At the r2SCAN+D3(BJ) level, ZrPt$_4$Se$_8$Te$_2$ in P3m1 shows a lowest optical phonon at the zone centre (negative if imaginary) of 16.81 cm⁻¹.

According to SevenNet-0 (machine-learned potential), Na$_2$AgCl in Cmcm has a lowest optical phonon at the zone centre (negative if imaginary) of 36.11 cm⁻¹.

According to DFT-r2SCAN, Ti4MoIr3 in I4/mmm has a lowest optical phonon at the zone centre (negative if imaginary) of 96.97 cm⁻¹.

At the DFT-PBEsol level, HgZnS$_2$ in P6$_3$mc (in the unit cell of HgZnSe$_2$) shows a lowest optical phonon at the zone centre (negative if imaginary) of 28.18 cm⁻¹.

At the HSE12s level, Mg$_5$RhZn in P4/mmm shows a lowest optical phonon at the zone centre (negative if imaginary) of 98.96 cm⁻¹.

According to PET-OMat-S (machine-learned potential), Cr$_6$InSi in Pm-3 has a lowest optical phonon at the zone centre (negative if imaginary) of 136.7 cm⁻¹.

According to PBEsol+U, ZnAlPSe in R3m has a lowest optical phonon at the zone centre (negative if imaginary) of 76.83 cm⁻¹.

According to PET-MAD-S 1.6 (machine-learned potential), Ta$_2$Si$_2$CGe$_3$ in Cmm2 has a lowest optical phonon at the zone centre (negative if imaginary) of 34.47 cm⁻¹.

According to DFT-PBEsol, K$_4$Zn$_4$As$_2$BiSb in I4mm has a lowest optical phonon at the zone centre (negative if imaginary) of 47.87 cm⁻¹.

At the PET-MAD-S 1.6 (machine-learned potential) level, NaCaClBr$_2$ in Cmcm shows a lowest optical phonon at the zone centre (negative if imaginary) of 31.24 cm⁻¹.

According to PET-OMat-S (machine-learned potential), V3Re2Al in P4/mmm has a lowest optical phonon at the zone centre (negative if imaginary) of 101.3 cm⁻¹.

According to PET-OMat-S (machine-learned potential), HgSiSe in P21/m (remark: doubtful: it relaxed to a cell whose proportions differ from the given one's by over 8%) has a lowest optical phonon at the zone centre (negative if imaginary) of 21.44 cm⁻¹.

At the MACE-MPA-0 (machine-learned potential) level, Cd$_4$ZnO$_5$ in R3m shows a lowest optical phonon at the zone centre (negative if imaginary) of 29.45 cm⁻¹.

According to DFT-PBEsol, LaNi4Ag in F-43m has a lowest optical phonon at the zone centre (negative if imaginary) of 109.0 cm⁻¹.

According to DFT-r2SCAN, RhCd$_3$Cu$_4$ in I4/mmm has a lowest optical phonon at the zone centre (negative if imaginary) of 71.13 cm⁻¹.

At the PET-OMat-S (machine-learned potential) level, TiCuB in R-3m shows a lowest optical phonon at the zone centre (negative if imaginary) of 98.21 cm⁻¹.

According to PET-OMAD-S (machine-learned potential), Pd$_4$CuGa in C2/m has a lowest optical phonon at the zone centre (negative if imaginary) of 65.62 cm⁻¹.

According to DFT (LDA), PdS in P63/mmc (+1% biaxial strain in the (0001) plane) has a lowest optical phonon at the zone centre (negative if imaginary) of 88.64 cm⁻¹.

At the DFT-HSE06 level, Ru$_2$CoPt$_4$Ag in P4/mmm (remark: doubtful) shows a lowest optical phonon at the zone centre (negative if imaginary) of 77.19 cm⁻¹.

At the DFT-PBEsol level, V$_4$NO in I4$_1$md shows a lowest optical phonon at the zone centre (negative if imaginary) of -95.07 cm⁻¹.

According to EAM (force field), MgPdAu6 in I4/mmm has a lowest optical phonon at the zone centre (negative if imaginary) of 56.82 cm⁻¹.

At the PET-OMat-S (machine-learned potential) level, PtZn$_2$Si in P6$_3$/mmc shows a lowest optical phonon at the zone centre (negative if imaginary) of 48.16 cm⁻¹.

At the PET-OMat-S (machine-learned potential) level, Zr$_8$In$_4$GaSn$_3$ in I4/mmm shows a lowest optical phonon at the zone centre (negative if imaginary) of 62.69 cm⁻¹.

According to r2SCAN+D3(BJ)-ATM, RbNaAg$_2$Se$_2$ in C2/m has a lowest optical phonon at the zone centre (negative if imaginary) of -33.18 cm⁻¹, a mean electronic relative permittivity of 4.223 and a long-wavelength refractive index (mean over directions) of 2.055.

According to MACE-MPA-0 (machine-learned potential), Li$_2$YAsO$_4$ in P2/m has a lowest optical phonon at the zone centre (negative if imaginary) of -271.5 cm⁻¹.

According to DFT-HSE06, TiV2C2 in Immm has a lowest optical phonon at the zone centre (negative if imaginary) of 225.6 cm⁻¹.

At the EAM (force field) level, Zr8Co6PdPt in P2/m shows a lowest optical phonon at the zone centre (negative if imaginary) of 45.38 cm⁻¹.

According to SevenNet-0 (machine-learned potential), Mn$_4$CoRh$_7$Al$_4$ in P-43m has a lowest optical phonon at the zone centre (negative if imaginary) of 80.00 cm⁻¹.

At the BEEF-vdW level, InAl$_3$SbAs$_3$ in Pmm2 shows a lowest optical phonon at the zone centre (negative if imaginary) of 55.53 cm⁻¹.

At the DFT (LDA) level, YCo2P2 in I4/mmm shows a lowest optical phonon at the zone centre (negative if imaginary) of 181.7 cm⁻¹.

According to DFT-PBEsol, MgBe$_3$SeTe$_3$ in R3m has a lowest optical phonon at the zone centre (negative if imaginary) of 41.60 cm⁻¹.

According to DFT-PBEsol, Ca2TaPt4Si3 in P-4m2 has a lowest optical phonon at the zone centre (negative if imaginary) of 59.68 cm⁻¹.